Simulation summary

Crystal; Symmetry; Case; Method; Result
tetragonal Co1 La1 Ni1 P2(1 0 0); I-4m2; film thickness 5.7 Å; DFT (PBEsol); γ_surf 1.5 J m⁻²
orthorhombic Cu1 S3 Sr1 Y1; Cmcm; Sc_Y defect, sublattice concentration 1/6; hybrid DFT (HSE06); "computed largest gap near E_F 2.177 eV; computed E_gap (HOMO-LUMO) 2.177 eV"